DFT results

[PBEsol] (0001) rhombohedral Fe2O3 surface in R-3c, d_slab = 8.8 Å: N(E) within ~0.2 eV of E_F = 0.780 states/eV per atom, spin polarisation near the Fermi level = -93.55 %, highest spin moment of any atom = 3.421 μB
[PBE+D3] (0 1 0) S-phase Al2CuMg surface, d_slab = 9.2 Å (remark: doubtful: the cell isn't fully relaxed): N(E) within ~0.2 eV of E_F = 0.418 states/eV per atom